Computed values

At the r²SCAN+D3(BJ) level, substitutional Br on the Se site (site 3 of 3) in In₄Se₃S (P3m1, #156) (16.7% Br) shows a theoretical gap between filled and empty levels of 0.000 eV.
According to RS-DDH, a neutral N-site vacancy in Sc₃Al₃N₂O₆ (C2/m, #12) (28-atom cell) has a theoretical gap between filled and empty levels of 1.315 eV, a net spin moment of the cell of 1 μB and a largest spin moment on one atom of 0.188 μB.
At the r²SCAN50 level, a neutral Ge-site vacancy (site 8 of 11) in Ge₁₁Si₅ (Cm, #8) (48-atom cell) (remark: doubtful: the moment doesn't fit the electron count, so bands are partly filled on this k-mesh) shows a theoretical gap between filled and empty levels of 0.000 eV, a net spin moment of the cell of 1 μB and a largest spin moment on one atom of 0.220 μB.
At the r²SCAN+D3(BJ) level, a neutral As-site vacancy in NaScAs₂O₇ (C2, #5) (33-atom cell) shows a theoretical gap between filled and empty levels of 1.107 eV.